Calculated properties

We ran LDA on ScZrGa2Ge2 [Amm2] and found that its density of states within about 0.4 eV of the Fermi level is 0.434 states/eV per atom.

We ran LDA on TaMoS2Se2 [P-6m2] (remark: doubtful) and found that its density of states within about 0.4 eV of the Fermi level is 0.397 states/eV per atom.